DFT results

Q: What does r2SCAN meta-GGA give for a neutral gold vacancy (next to 12 Au) in CaAu7 (space group Fm-3m, cubic) (supercell of 32 atoms, under gold-rich conditions)?
A: The formation energy is 0.6 eV.

Q: What does PET-MAD-S 1.6 (machine-learned potential) give for neutral antisite arsenic on the gallium sublattice (site 1 of 4) in In3Ga4AsSb6 (space group P1, triclinic) (28-atom simulation cell, with respect to the elemental phases)?
A: The formation energy is 1.5 eV.

Task: estimate the DFT (PBEsol) result for neutral antisite ruthenium on the aluminum sublattice (next to 4 Rh and 4 Ru) in Ru2Rh3CoAl6 (space group I4/mmm, tetragonal) (24-atom simulation cell, with respect to the elemental phases) (remark: doubtful).
Answer: formation energy 3.1 eV

Q: What does DFT (PBEsol) give for neutral antisite rhodium on the vanadium sublattice in Sc2VRh5B2 (space group P4/mbm, tetragonal) (40-atom simulation cell, with respect to the elemental phases)?
A: The formation energy is 0.7 eV.

Task: estimate the HSE06 hybrid DFT result for a neutral nickel vacancy in PdNi2Si2 (space group P4/mbm, tetragonal) (30-atom simulation cell, with respect to the elemental phases) (remark: doubtful: it includes the strain energy of another functional's geometry).
Answer: formation energy 1.3 eV

Q: What does TM give for neutral antisite indium on the magnesium sublattice (site 3 of 5) in Mg12In3Ga (space group P4/mmm, tetragonal) (32-atom simulation cell, with respect to the elemental phases) (remark: doubtful: it includes the strain energy of another functional's geometry)?
A: The formation energy is -0.1 eV.

Q: What does r2SCAN meta-GGA give for neutral hydrogen at an interstitial site in WMn2Pt9 (space group P4/mmm, tetragonal) (24-atom simulation cell, with respect to the elemental phases)?
A: The formation energy is 0.5 eV.

Task: estimate the AM05 result for a neutral ytterbium vacancy in YbNi4Au (space group F-43m, cubic) (24-atom simulation cell, with respect to the elemental phases) (remark: doubtful: it includes the strain energy of another functional's geometry).
Answer: formation energy 4.6 eV

Task: estimate the MACE-MPA-0 (machine-learned potential) result for a neutral aluminum vacancy in Ti2FeAl3 (space group P6_3/mmc, hexagonal) (36-atom simulation cell, with respect to the elemental phases).
Answer: formation energy 2.1 eV

Q: What does HSE06 hybrid DFT give for neutral antisite tellurium on the indium sublattice (site 1 of 2) in NiIn2Te4 (space group I-4, tetragonal) (35-atom simulation cell, with respect to the elemental phases) (remark: doubtful: it includes the strain energy of another functional's geometry)?
A: The formation energy is 1.2 eV.

Q: What does DFT (PBEsol) give for neutral carbon at an interstitial site in Ba2LaTi2O7 (space group I4/mmm, tetragonal) (24-atom simulation cell, with respect to the elemental phases)?
A: The formation energy is 3.6 eV.

Q: What does PET-OMat-S (machine-learned potential) give for a neutral P-on-N antisite (site 2 of 4) in GaAl5N4P2 (space group P3m1) (36-atom cell, from the pure elements)?
A: The formation energy is 1.9 eV.

Q: What does DFT (PBEsol) give for a neutral tin vacancy (site 5 of 8) in Sn8Ge2S9Se (space group P1, triclinic) (40-atom simulation cell, with respect to the elemental phases)?
A: The formation energy is 0.8 eV.

Q: What does DFT (PBEsol) give for neutral interstitial sulfur in AuNbS3 (space group Cmcm, orthorhombic) (30-atom simulation cell, with respect to the elemental phases)?
A: The formation energy is 1.9 eV.

Q: What does DFT (PBEsol) give for a neutral Mg vacancy (10-fold site) in Mg9LaSc2 (space group C2/m) (36-atom cell, from the pure elements)?
A: The formation energy is 0.9 eV.

Q: What does r²SCAN+rVV10 give for a neutral palladium vacancy in FePtPdCu (space group I-4m2, tetragonal) (32-atom simulation cell, with respect to the elemental phases)?
A: The formation energy is 2.0 eV.